Simulation summary

Gd3Si5 on N-terminated diamond(111) by r²SCAN with HSE06 band edges (remark: this method failed its lab check; 4f levels left out) => electron barrier 2.48 eV, hole barrier 2.81 eV
ThN(110) (Fm-3m)/Bi<sub>2</sub>TeO<sub>5</sub>(100) (Aem2) interface by r²SCAN+rVV10 with HSE06 band edges (remark: this method failed a lab check: a barrier's change between two metals on one substrate) => electron barrier 0.68 eV, hole barrier 2.41 eV
PbZrO<sub>3</sub>(001) (Pbam) on SrSnO<sub>3</sub>(010) (Pnma) by r²SCAN+rVV10 => work of separation 2.72 J/m², shortest distance across 2.09 Å, interface dipole 1.76 eV
Cu<sub>2</sub>ZnSiTe<sub>4</sub>(001) (I-42m) on LaSF(001) (P4/nmm) by r²SCAN+rVV10 => work of separation 0.91 J/m², shortest distance across 2.41 Å, interface dipole -0.24 eV
AlInAs<sub>2</sub>(100) (P-4m2) [zincblende (110)] on InGaAs<sub>2</sub>(100) (P-4m2) [zincblende (110)] by r²SCAN+rVV10 => work of separation 1.72 J/m², shortest distance across 2.46 Å, interface dipole -0.03 eV
MoTe<sub>2</sub>(001) (P2<sub>1</sub>/m) on LuTaO<sub>4</sub>(11-1) (P2/c) by r²SCAN+rVV10 (remark: this method failed a lab check: work of separation) => work of separation 0.44 J/m²
ZrN(100) (Fm-3m)/Rb<sub>2</sub>SnCl<sub>6</sub>(100) (Fm-3m) interface by r²SCAN+rVV10 with HSE06 band edges (remark: this method failed a lab check: a barrier's change between two metals on one substrate) => electron barrier 0.66 eV, hole barrier 3.11 eV
P6/mmm HfB2(10-11) on R-3c In5Cl9(10-11) by r²SCAN+rVV10 => shortest distance across 2.54 Å, interface dipole -0.96 eV
Pt2Si on Si(110), with segregated As by r2SCAN => interface energy 0.46 J/m²
ZrMo<sub>2</sub>(110) (Fd-3m)/HgCdTe<sub>2</sub>(100) (P-4m2) [zincblende (110)] interface by r²SCAN+rVV10 with HSE06 band edges (remark: this method failed a lab check: a barrier's change between two metals on one substrate) => electron barrier -0.41 eV, hole barrier 0.84 eV
Ba<sub>0.5</sub>Pb<sub>0.5</sub>Sn<sub>0.25</sub>Ti<sub>0.75</sub>O<sub>3</sub>/Ba<sub>0.5</sub>Pb<sub>0.5</sub>SnO<sub>3</sub> heterostructure on a (001) NdScO<sub>3</sub> substrate by a dielectric-dependent hybrid + SOC => hole barrier from the first layer into the second 0.333 eV, computed first layer's gap 2.902 eV, computed second layer's gap 3.142 eV
WN/AlGaN<sub>2</sub>(0001) interface by r²SCAN with HSE06 band edges (remark: this method failed its lab check) => electron barrier 0.80 eV, hole barrier 3.38 eV
InW on amorphous HfO2 by r²SCAN with HSE06 band edges (remark: a learned potential made the glass; doubtful) => hole barrier 3.874 eV
R-3m PdCoO2(01-12) on Fm-3m KBr(100) by r²SCAN+rVV10 (remark: this method failed a lab check: work of separation) => work of separation 0.45 J/m²
Pca21 HfO2(110) on F-43m CdS(110) by r²SCAN+rVV10 => work of separation 0.95 J/m², shortest distance across 2.17 Å, interface dipole -0.93 eV
largely disordered LuRh on amorphous HfO2 with 4.5 O/nm² between them by r2SCAN (remark: a learned potential made the glass) => work function of the parted electrode 3.833 eV